Computed values

When GaB$_{4}$As$_{5}$ (I-4) is calculated with r2SCAN with spin-orbit coupling, the band gap with spin-orbit coupling in r2SCAN is 1.28 eV.